Computed values

formula  space group  experiment  functional  result
trigonal Pb₃La₁₀I₄  P31m  -  r2SCAN meta-GGA  theoretical density 7.44 g/cm3; energy relative to the most stable decomposition products 40 meV/atom; cohesive energy 4.02 eV/atom; density of states at the Fermi level 0.60 per eV per atom
orthorhombic NiTlCl₃  Pnma  -  r2SCAN+U+rVV10  theoretical density 5.36 g/cm3; energy relative to the most stable decomposition products -8 meV/atom
CsCl-type AgLi  -  density 5.99 g/cm³ (CsCl type)  r2SCAN meta-GGA  theoretical density 6.14 g/cm3; cohesive energy 2.38 eV/atom; density of states at the Fermi level 0.28 per eV per atom
orthorhombic AuLaSi  Imma  -  r2SCAN meta-GGA  theoretical density 8.67 g/cm3; energy relative to the most stable decomposition products 74 meV/atom; cohesive energy 4.87 eV/atom; density of states at the Fermi level 0.49 per eV per atom
Tm2Ru3Al  P63/mmc  -  r2SCAN meta-GGA  theoretical density 10.57 g/cm3; energy relative to the most stable decomposition products 2 meV/atom; density of states at the Fermi level 0.62 per eV per atom
LiAl3  P63/mmc  -  r2SCAN meta-GGA  theoretical density 2.28 g/cm3; energy relative to the most stable decomposition products 39 meV/atom; cohesive energy 3.15 eV/atom; density of states at the Fermi level 0.32 per eV per atom
monoclinic IrBeCaO₅  C2/c  -  r2SCAN meta-GGA  theoretical density 6.06 g/cm3; cohesive energy 5.33 eV/atom
hexagonal Ru₂Sc₃Si₃  P6₃/mcm  -  r2SCAN meta-GGA  theoretical density 5.45 g/cm3; energy relative to the most stable decomposition products 248 meV/atom; cohesive energy 5.53 eV/atom; density of states at the Fermi level 0.53 per eV per atom
monoclinic CrHgPb₂O₆  P2₁/m  -  r2SCAN meta-GGA  theoretical density 7.78 g/cm3; energy relative to the most stable decomposition products 36 meV/atom; cohesive energy 4.06 eV/atom
tetragonal BeCdTe₂  I4̄2d  -  r2SCAN meta-GGA  theoretical density 5.55 g/cm3; energy relative to the most stable decomposition products 23 meV/atom; cohesive energy 2.85 eV/atom
BaLaFe7  R-3m  -  DFT (PBE)  theoretical density 7.39 g/cm3; energy relative to the most stable decomposition products 301 meV/atom; cohesive energy 4.20 eV/atom; density of states at the Fermi level 1.03 per eV per atom
cubic IrNiSr₂O₆  Fm3̄m  -  r2SCAN meta-GGA  theoretical density 7.18 g/cm3; energy relative to the most stable decomposition products 6 meV/atom; cohesive energy 5.17 eV/atom
tetragonal Gd₂Sb  I4/mmm  -  r2SCAN meta-GGA  theoretical density 8.26 g/cm3; energy relative to the most stable decomposition products -30 meV/atom; cohesive energy 4.53 eV/atom; density of states at the Fermi level 0.47 per eV per atom
hexagonal AuCs₃O  P6₃/mmc  -  r2SCAN+rVV10  theoretical density 5.71 g/cm3; energy relative to the most stable decomposition products -16 meV/atom; cohesive energy 2.67 eV/atom
cubic Mn₂KF₆  Fm3̄m  -  r2SCAN+U  theoretical density 3.36 g/cm3; energy relative to the most stable decomposition products 10 meV/atom; density of states at the Fermi level 0.11 per eV per atom
rhombohedral TiCoF₆  R3̄  -  r2SCAN meta-GGA  theoretical density 3.53 g/cm3; energy relative to the most stable decomposition products -48 meV/atom; cohesive energy 4.99 eV/atom
HfNb2O7  P63/mmc  -  DFT (PBE)  theoretical density 3.46 g/cm3; energy relative to the most stable decomposition products 10 meV/atom; cohesive energy 7.12 eV/atom
hexagonal AgKTe  P6₃/mmc  -  r2SCAN+rVV10  theoretical density 4.95 g/cm3; energy relative to the most stable decomposition products -32 meV/atom; cohesive energy 2.94 eV/atom
orthorhombic Sc₂Si₂B  Immm  -  r2SCAN meta-GGA  theoretical density 3.50 g/cm3; energy relative to the most stable decomposition products 371 meV/atom; cohesive energy 5.14 eV/atom; density of states at the Fermi level 0.29 per eV per atom
Rb3Na2Y5O10  C2/m  -  r2SCAN meta-GGA  theoretical density 4.67 g/cm3; energy relative to the most stable decomposition products 50 meV/atom; cohesive energy 5.61 eV/atom
Ag4SeS  Amm2  Ag4SeS (aguilarite, P21/c): density 7.586 g/cm³ (specific gravity of mineral)  r2SCAN meta-GGA  theoretical density 7.10 g/cm3; energy relative to the most stable decomposition products 16 meV/atom; cohesive energy 2.94 eV/atom
rhombohedral WTe₂  R3̄m  WTe2 (orthorhombic, Pmn21): density 9.51 g/cm³  r2SCAN+rVV10  theoretical density 9.32 g/cm3; energy relative to the most stable decomposition products 37 meV/atom; cohesive energy 4.55 eV/atom
orthorhombic Pb₂Pd₃S₂  Imma  Pb2Pd3S2 (laflammeite, monoclinic): density 9.41 g/cm³ (natural mineral, calculated from X-ray cell)  DFT (PBE)  theoretical density 8.70 g/cm3; energy relative to the most stable decomposition products 28 meV/atom; cohesive energy 3.71 eV/atom; density of states at the Fermi level 0.21 per eV per atom
trigonal BiGdO₃  P3m1  -  r2SCAN meta-GGA  theoretical density 9.22 g/cm3; cohesive energy 5.41 eV/atom
hexagonal SrNaAs  P6̄2m  -  r2SCAN meta-GGA  theoretical density 3.80 g/cm3; cohesive energy 2.98 eV/atom
rock-salt MgSe  -  density 4.21 g/cm³ (rock salt); MgSe (phase not stated): cohesive energy 662 kJ/mol (heats of formation)  r2SCAN meta-GGA  theoretical density 4.19 g/cm3; energy relative to the most stable decomposition products 11 meV/atom; cohesive energy 3.58 eV/atom
FeV2Se4  I41md  -  r2SCAN+rVV10  theoretical density 5.41 g/cm3; energy relative to the most stable decomposition products 52 meV/atom; cohesive energy 4.43 eV/atom
MnNb4N5  R3m  -  r2SCAN meta-GGA  theoretical density 7.81 g/cm3; energy relative to the most stable decomposition products 16 meV/atom; cohesive energy 6.47 eV/atom; density of states at the Fermi level 0.17 per eV per atom
AlF3  P-62c  AlF3 (R-3c): density 3.197 g/cm³ (293 K), cohesive energy 2067.5 kJ/mol (298 K, standard enthalpy of atomisation)  r2SCAN meta-GGA  theoretical density 3.02 g/cm3; energy relative to the most stable decomposition products 133 meV/atom; cohesive energy 5.29 eV/atom
tetragonal ordered Ta₁.₅Nb₀.₅S  P4mm  -  r2SCAN+rVV10  theoretical density 11.46 g/cm3; energy relative to the most stable decomposition products 25 meV/atom; cohesive energy 7.07 eV/atom; density of states at the Fermi level 0.60 per eV per atom
AlSeCl  P21/c  AlSeCl (monoclinic, P21/m): density 2.43 g/cm³  r2SCAN+rVV10  theoretical density 2.98 g/cm3; energy relative to the most stable decomposition products 28 meV/atom; cohesive energy 3.94 eV/atom
trigonal Zn₂YbSb₂  P3̄m1  -  r2SCAN+rVV10  theoretical density 7.40 g/cm3; energy relative to the most stable decomposition products -24 meV/atom; cohesive energy 2.77 eV/atom; density of states at the Fermi level 0.23 per eV per atom